According to r2SCAN+rVV10, CsTl7(TeO3)4 (Pc) has a total magnetic moment per atom of 0.00 μ_B/atom.

At the r2SCAN+rVV10 level, cubic CaGe2S5 (Fd-3m, #227) shows a total magnetic moment per atom of 0.00 μ_B/atom.

According to r²SCAN, tetragonal Mg4PdPt3 (P4/mmm, #123) has a total magnetic moment per atom of 0.00 μ_B/atom.

According to r2SCAN+rVV10, tetragonal Zr2Ni2InSb (P-4m2, #115) has a total magnetic moment per atom of 0.00 μ_B/atom.

According to r²SCAN, monoclinic KNbB2O6 (Cc, #9) has a total magnetic moment per atom of 0.00 μ_B/atom.

According to r2SCAN+rVV10, AlB2-type BaGa2 has a total magnetic moment per atom of 0.00 μ_B/atom.

At the r2SCAN+rVV10 level, rhombohedral BaSiF6 (R-3m, #166) shows a total magnetic moment per atom of 0.00 μ_B/atom.

At the r2SCAN+rVV10 level, hexagonal Ca2AgPI2 (P63/mmc, #194) shows a total magnetic moment per atom of 0.00 μ_B/atom.

At the r²SCAN level, tetragonal La4PdTl12 (P4/mmm, #123) shows a total magnetic moment per atom of 0.00 μ_B/atom.

According to r²SCAN, tetragonal CaAu2 (I4/mmm, #139) has a total magnetic moment per atom of 0.00 μ_B/atom.

According to r²SCAN, ScPd6In (Fm-3m) has a total magnetic moment per atom of 0.00 μ_B/atom.

At the GGA-PBE level, hexagonal YGe2 (P6/mmm, #191) shows a total magnetic moment per atom of 0.00 μ_B/atom.